MnReIr₁₀ intermetallic (C2/m) by LDA (remark: doubtful: it includes the strain energy of another functional's geometry) -> energy of mixing from MnIr5 and ReIr5 in the Cmmm structure -4.175 meV/atom